r2SCAN+rVV10 predicts that pseudomorphic Ta on V(100) has an equibiaxial mismatch strain ε<sub>xx</sub> = ε<sub>yy</sub> relative to the film's own bcc (100) (tensile > 0) of -9.7 % and a film strain from lattice misfit, fcc (100) at the same volume per atom as the unstrained state (positive for tension) of 1.4 %.
r2SCAN+rVV10 gives coherently strained Cu on Ni(110) an equibiaxial mismatch strain ε<sub>xx</sub> = ε<sub>yy</sub> relative to the film's own fcc (110) (tensile > 0) of -2.7 %.
r2SCAN+rVV10 predicts that coherently strained Au on Mg(0001) has an equibiaxial mismatch strain ε<sub>xx</sub> = ε<sub>yy</sub> relative to the film's own fcc (111) (tensile > 0) of 9.6 %.
r2SCAN+rVV10 gives coherently strained W on V(110) an equibiaxial mismatch strain ε<sub>xx</sub> = ε<sub>yy</sub> relative to the film's own bcc (110) (tensile > 0) of -5.9 %.
r2SCAN+rVV10 gives a pseudomorphic Ag film on monolayer MoS<sub>2</sub> an equibiaxial mismatch strain ε<sub>xx</sub> = ε<sub>yy</sub> relative to the film's own fcc (111) (tensile > 0) of 10.0 %.
r2SCAN+rVV10 predicts that coherently strained Ni on Zn(0001) has an equibiaxial mismatch strain ε<sub>xx</sub> = ε<sub>yy</sub> relative to the film's own fcc (111) (tensile > 0) of 5.9 %.
r2SCAN+rVV10 predicts that pseudomorphic Zn on bare TaC(100) has a misfit strain ε<sub>m</sub>, bcc (100) reference at equal volume per atom (tensile positive) of 3.2 %.
r2SCAN+rVV10 predicts that pseudomorphic Ru on Ni(100) has a film strain from lattice misfit, fcc (100) at the same volume per atom as the unstrained state (positive for tension) of -8.1 %.
r2SCAN+rVV10 predicts that coherently strained Ti on V(100) has a film strain from lattice misfit, fcc (100) at the same volume per atom as the unstrained state (positive for tension) of 2.7 %.
r2SCAN+rVV10 predicts that coherently strained Co on Fe(100) has a misfit strain ε<sub>m</sub>, bcc (100) reference at equal volume per atom (tensile positive) of 3.4 %.
r2SCAN+rVV10 gives pseudomorphic Os on clean W-terminated WC(0001) a misfit strain ε<sub>m</sub> of the film, referenced to its own hcp (0001) (tensile positive) of 6.5 %.
r2SCAN+rVV10 gives coherently strained Cu on Pt(111) an equibiaxial mismatch strain ε<sub>xx</sub> = ε<sub>yy</sub> relative to the film's own fcc (111) (tensile > 0) of 10.2 %.
r2SCAN+rVV10 predicts that pseudomorphic osmium on a bare TiN (100) surface has a misfit strain ε<sub>m</sub>, bcc (100) reference at equal volume per atom (tensile positive) of -1.4 %.
r2SCAN+rVV10 gives coherently strained Rh on Cu(100) an equibiaxial mismatch strain ε<sub>xx</sub> = ε<sub>yy</sub> relative to the film's own fcc (100) (tensile > 0) of -6.0 %.